Computed values

Compound	Space group	System	Method	Remark	Result
gaseous Mo(NtBu)2(OH)2	-	name: bis(tert-butylimido)dihydroxomolybdenum	r2SCAN-D4//ωB97X-D3(BJ)	not checked against measurements	first vertical ionization energy 8.09 eV; adiabatic ionisation potential (AIP) 7.31 eV; adiabatic electron affinity 0.66 eV; negative-ion vertical detachment energy 1.66 eV
amorphous In-Ga-Zn oxide (In:Ga:Zn = 4:2:3)	-	Zn atom (bonded to 4 O; 3.27 Å from the defect) at interstitial H (charge -1; as H on metal; nearest metals Zn at 1.8 Å, In at 1.9 Å, Zn at 3.0 Å, Zn at 3.1 Å and In at 3.2 Å)	LAK on r2SCAN geometries	such values missed their lab check; a learned potential made the glass; usually not the lowest form at this charge	nuclear quadrupole coupling constant C_Q of ⁶⁷Zn -14.8 MHz
Mo	Im-3m	Zn on Mo's site next to a vacancy of Mo, in the lowest form on its migration path	r²SCAN	the same calculation in PBEsol missed its lab check	relaxation volume -7.1 Å3
amorphous SiO2 with 4.1×10¹⁴ OH/cm²	-	reaction CF3COOH → O2CCF3* + H* (opening one of the surface's Si-O bonds), 1.45 nm² periodic slab model	HSE06-D3(BJ)//r2SCAN+rVV10	not checked against measurements; one patch of a glass that a learned potential made; the slab has a lower form	reaction energy from the separated reactants to the adsorbed products, with the surface annealed -0.51 eV
amorphous In-Ga-Zn oxide (In:Ga:Zn = 2:1:3)	-	Zn atom (bonded to 4 O at 1.94 to 2.04 Å), defect-free, quenched sample 1	r2SCAN with semicore states	such values missed their lab check; a learned potential made the glass	nuclear quadrupole coupling constant C_Q of ⁶⁷Zn -22.5 MHz
the reaction Mo(OH)Cl4* → MoOCl4* + H* on Mo/N-terminated β-Mo2N(001)	-	-	optB88-vdW//rev-vdW-DF2	this method puts whole depositions too far uphill	reaction energy relative to isolated adsorbed species, without coadsorbate interactions -0.41 eV
gaseous CH2=CMeCOOMe	-	name: methyl methacrylate	ωB97M-V//ωB97X-D3(BJ)	not checked against measurements; the ion is at best metastable	negative-ion vertical detachment energy 0.22 eV
CCHOH(a) → CCHO(a) + H(a) on the Ru(0001) facet	-	-	RPBE//rev-vdW-DF2	not checked against measurements	reaction energy relative to isolated adsorbed species, without coadsorbate interactions 0.04 eV
TaCl5/β-Si3N4(0001) with 6.0 F nm⁻² and 6.0 NH nm⁻²	-	undissociated, 0.67 molecules/nm²	r2SCAN+rVV10	-	E_def,surf 0.07 eV; distortion energy of the adsorbate, E_dist,ads 0.23 eV; adsorbate-surface interaction energy E_int at the adsorbed geometry -1.06 eV; adsorption energy contribution from nonlocal vdW correlation -0.47 eV; ΔZPE of adsorption 0.02 eV; maximum harmonic frequency of the adsorbate 420 cm^-1
diamond (carbon)	-	substitutional molybdenum dopant (MoC)	HSE	less sure for a partly filled d or f shell; a charge may not be stable; the host's gap may be too narrow	(2+/+) thermodynamic transition level above the valence band edge 0.12 eV; (2+/+) thermodynamic transition level below the conduction band edge 5.18 eV
amorphous indium gallium zinc oxide with an atomic ratio of In:Ga:Zn = 3:1:2	-	In atom (bonded to 6 O; to 5 O without the defect; 3.27 Å from the defect) at interstitial H (charge -1; as H on metal; nearest metals Ga at 1.6 Å, Zn at 2.1 Å, In at 3.1 Å, Zn at 3.2 Å and In at 3.3 Å)	r²SCAN	not checked against measurements; a learned potential made the glass; usually not the lowest form at this charge; includes a lasting rearrangement of the glass; without the cell's charged background, about 0.2 eV higher per unit of positive charge; with the core hole its sign may differ	In 1s BE shift (initial state only) vs. mean In BE of the defect-free film -0.13 eV; initial-state contribution to the In 1s binding energy shift, referenced to the same atom with no defect present -0.23 eV
gaseous GeS	-	name: germanium monosulfide	r2SCAN-D4//ωB97X-D3(BJ)	this method's mean absolute error is over its lab check's limit	first vertical ionization energy 10.30 eV
surface reaction CHNH(ads) → CNH(ads) + H(ads) on C49-TiSi2(021) with Si termination (lattice parameters a < c < b)	-	-	r2SCAN+rVV10//rev-vdW-DF2	not checked against measurements	reaction energy relative to isolated adsorbed species, without coadsorbate interactions 0.25 eV
amorphous indium gallium zinc oxide with an atomic ratio of In:Ga:Zn = 1:1:2	-	Ga atom (bonded to 4 O; 2.80 Å from the defect) at interstitial H (charge -1; as a hydroxyl; nearest metals Zn at 2.3 Å, Zn at 2.3 Å, Ga at 2.5 Å, Ga at 2.8 Å and In at 3.0 Å)	HSE06 on r2SCAN geometries	such values missed their lab check; a learned potential made the glass; metals trap two of the electrons, and in HSE06 such forms are almost never as stable as charge +1	gallium-71 quadrupolar coupling C_Q 14.7 MHz
the reaction AlH(N(CH3)3)* → Al(N(CH3)3)* + H* on Al-terminated θ-CuAl2(001)	-	-	optB88-vdW//rev-vdW-DF2	the same calculation in rev-vdW-DF2 missed its lab check; the surface itself rearranges	forward barrier Ea,fwd, referenced to the adsorbed reactant 0.26 eV
Hf	P63/mmc	W migration by the vacancy mechanism, on Hf's site, paired with a vacancy of Hf	RPBE on r2SCAN geometries	the same calculation in r2SCAN missed its lab check on differences between solutes	intrinsic diffusion activation energy (equilibrium vacancies) 2.95 eV; extrinsic diffusion activation energy (fixed vacancy concentration) 0.70 eV